(101) surface of α-cristobalite SiO$_2$ at a coverage of 4.9 OCH$_3$ nm⁻², reaction OMe* + HfCl4 → Cl* + HfCl3(OMe), simulation cell cross-section 1.63 nm² by r2SCAN+rVV10 (remark: this method missed its lab check on barriers) → activation energy from the adsorbed state 1.39 eV, TS energy relative to separated reactants 0.32 eV
bare Cu(111) slab, reaction Si(OH)(OtBu)3 → Si(OtBu)3* + OH* (Si(OH)(OtBu)3 = tris(tert-butoxy)(hydroxy)silane), simulation cell cross-section 1.48 nm² by r2SCAN+rVV10 (remark: this method missed its lab check on barriers) → activation energy from the adsorbed state 1.51 eV, TS energy relative to separated reactants 0.21 eV